When MgCoSn in P4/nmm is calculated with LDA, the density of states within about 0.4 eV of the Fermi level is 0.696 states/eV per atom and the largest spin moment on one atom is 0.000 μB.
We ran HSE06 on gallium incorporated on the cadmium sublattice (GaCd) (site 3 of 3) in Cd3Hg4ZnS8 in #6 (sublattice concentration 1/6) and found that its computed widest gap near the Fermi level is 0.954 eV and its computed gap between filled and empty levels is 0.000 eV.
When Ge substituting for Sn in Au2AgIn2Sn in P-4m2 (1 in 4) is calculated with r²SCAN+D3(BJ)-ATM, the density of states within about 0.4 eV of the Fermi level is 0.340 states/eV per atom.
When a neutral silver vacancy defect (VAg) (next to 10 Ag and 2 Sn) in Ag7Sn in #225 (32-atom simulation cell, Ag-rich chemical potentials) is calculated with PET-OMAD-S (machine-learned potential), the formation energy is 0.7 eV.